Computed values

crystal, system, theory, remark, electronic energy of reaction [eV], "free energy of reaction, ΔG_r, at 200 °C and a partial pressure of 1 bar for each gas [eV]", "free energy of reaction, ΔG_r, at 300 °C and a partial pressure of 1 bar for each gas [eV]", "free energy of reaction, ΔG_r, at 400 °C and a partial pressure of 1 bar for each gas [eV]"
reaction 5/2 AlH3(N(CH3)3)(g) + 1/3 [MoF5]3(g) → Mo(s) + 5/2 AlHF2(g) + 5/2 N(CH3)3(g) + 5/2 H2(g), -, RPBE//rev-vdW-DF2, "this method missed its lab check, putting depositions too far uphill", -4.65, -8.01, -8.66, -9.29
reaction Ru(dmpd)2(g) + 14 O2(g) → Ru(s) + 14 CO2(g) + 11 H2(g), "dmpd: 2,4-dimethylpentadienyl", rev-vdW-DF2, "this method missed its lab check, putting depositions too far uphill", -54.18, -61.34, -62.49, -63.68
the reaction Co(acac)3(g) + Si2H6(g) → CoSi2(s) + 2 CH3CCH(g) + 3 CH2CO(g) + 3 CO(g) + 13/2 H2(g), acac: acetylacetonate, RPBE//rev-vdW-DF2, "this method missed its lab check, putting depositions too far uphill", 9.42, -0.96, -2.79, -4.63
the reaction Ni(CH2CHCH2)Cp(g) + 23 Al(CH3)2Cl(g) → NiAl3(s) + 17/2 AlCp(g) + 23/2 Al(CH3)Cl2(g) + 71/2 H2(g), -, optB88-vdW//rev-vdW-DF2, "this method missed its lab check, putting depositions too far uphill", 25.65, 6.75, 4.00, 1.17
the reaction Ni(dmap)2(g) + 2 SiH4(g) → NiSi2(s) + 2 CH3CHCHN(CH3)CH3(g) + 3 H2(g) + 2 H2O(g), dmap: 1-dimethylamino-2-propoxide, r²SCAN+rVV10//rev-vdW-DF2, "this method missed its lab check, putting depositions too far uphill", -0.97, -4.14, -4.77, -5.41
the reaction NbCl5(g) + 13/8 Si2H6(g) → NbSi2(s) + 5/4 SiCl4(g) + 39/8 H2(g), -, r²SCAN+rVV10//rev-vdW-DF2, "this method missed its lab check, putting depositions too far uphill", -2.66, -4.32, -4.62, -4.93
reaction Rh(acac)(cod)(g) + 67/2 H2O2(g) → Rh(s) + 13 CO2(g) + 43 H2O(g), "acac: acetylacetonate, cod: 1,5-cyclooctadiene", rev-vdW-DF2, "this method missed its lab check, putting depositions too far uphill", -103.02, -117.97, -120.92, -123.78
the reaction 13/3 Al(CH3)3(g) + TiI4(g) + 13/2 H2(g) → Al3Ti(s) + 4/3 AlI3(g) + 13 CH4(g), -, RPBE//rev-vdW-DF2, "this method missed its lab check, putting depositions too far uphill", -9.89, -9.02, -9.06, -9.06
the reaction 4 TaSi2(s) + Ta((CH3)3CN)(N(CH3)2)3(g) → Si3N4(s) + 5 SiC(s) + 5 TaC(s) + 27/2 H2(g), -, r²SCAN+rVV10//rev-vdW-DF2, "this method missed its lab check, putting depositions too far uphill", -7.19, -16.43, -17.74, -19.07
reaction Ir(Me-amd)(CO)2(g) + 1/2 [AlI3]2(g) → IrAl(s) + CH3NC(CH3)NCH2(g) + 2 CO(g) + 1/2 H2(g) + 3/2 I2(g), "Me-amd: N,N'-dimethylacetamidinate", r²SCAN+rVV10//rev-vdW-DF2, "this method missed its lab check, putting depositions too far uphill", 4.23, 1.71, 1.26, 0.80
reaction Ni(iPr-dad)2(g) + SiH3N(CH3)2(g) → NiSi(s) + CH3NCH2(g) + 10/3 CH3CCH(g) + 2 CH3CN(g) + 2 HCN(g) + 22/3 H2(g), "iPr-dad: 1,4-diisopropyl-1,4-diazabutadiene", r²SCAN+rVV10//rev-vdW-DF2, "this method missed its lab check, putting depositions too far uphill", 15.14, 3.24, 1.18, -0.89
the reaction 3 Rh(C2H4)2Cp(g) + 4 SiH4(g) → Rh3Si4(s) + 3 CpH(g) + 6 C2H4(g) + 13/2 H2(g), -, optB88-vdW//rev-vdW-DF2, "this method missed its lab check, putting depositions too far uphill", -4.29, -10.01, -11.13, -12.25